First-principles data

1. cubic NiAl [Pm-3m, No. 221], random substitution of aluminum by boron, 6.1 defects per 100 lattice sites, i.e. 12% of the Al sublattice, static lattice, directionally averaged: r2SCAN + Kubo-Greenwood on PBEsol geometries (remark: many defects may have changed form on relaxing) electrical resistivity in the T → 0 limit 37.2 μΩ-cm, concentration-normalised residual resistivity of the defects 6.1 μΩ cm per % of sites
2. cubic RuAl [Pm-3m, No. 221], random substitution of aluminum by germanium, 6.1 defects per 100 lattice sites, i.e. 12% of the Al sublattice, static lattice, directionally averaged: LDA + Kubo-Greenwood on PBEsol geometries (remark: the extrapolation to zero broadening is over 20% unsure) electrical resistivity in the T → 0 limit 2.4 μΩ-cm, concentration-normalised residual resistivity of the defects 0.39 μΩ cm per % of sites
3. CuAl2 [I4/mcm], randomly placed Ta atoms on Al sites, 6.2 per 100 lattice sites, or 9% of the Al sites, atoms at rest, averaged over directions: LDA + Kubo-Greenwood on PBEsol geometries electrical resistivity in the T → 0 limit 72.9 μΩ-cm, concentration-normalised residual resistivity of the defects 12 μΩ cm per % of sites
4. TiSi2 [Fddd], randomly placed Zn atoms on Si sites, 11.9 per 100 lattice sites, or 18% of the Si sites, atoms at rest, averaged over directions: PBEsol + Kubo-Greenwood electrical resistivity in the T → 0 limit 63.2 μΩ-cm, concentration-normalised residual resistivity of the defects 5.3 μΩ cm per % of sites
5. cubic Al3Sc [Pm-3m, No. 221], random substitution of aluminum by silver, 2.9 defects per 100 lattice sites, i.e. 4% of the Al sublattice, static lattice, directionally averaged: PBEsol + Kubo-Greenwood electrical resistivity in the T → 0 limit 14.8 μΩ-cm, concentration-normalised residual resistivity of the defects 5.1 μΩ cm per % of sites
6. orthorhombic NiSi [Pnma, No. 62], random substitution of silicon by indium, 12.0 defects per 100 lattice sites, i.e. 24% of the Si sublattice, static lattice, directionally averaged: LDA + Kubo-Greenwood on PBEsol geometries (remark: a cell changed shape, which a film might not allow) electrical resistivity in the T → 0 limit 53.1 μΩ-cm, concentration-normalised residual resistivity of the defects 4.4 μΩ cm per % of sites
7. amorphous W60Si15C25 (a-W60Si15C25), melt-and-quench structure, atoms held fixed: PBEsol + Kubo-Greenwood (remark: the same calculation in r2SCAN missed its lab check on glasses; a learned potential made the glass) residual (temperature-independent) part of the resistivity 161 μΩ-cm
8. Ta [Im-3m], randomly placed Zr atoms on Ta sites, 12.0 per 100 lattice sites, atoms at rest, averaged over directions: r2SCAN + Kubo-Greenwood on PBEsol geometries (remark: spin-orbit coupling, which is left out, would probably raise it) electrical resistivity in the T → 0 limit 12.2 μΩ-cm, concentration-normalised residual resistivity of the defects 1.0 μΩ cm per % of sites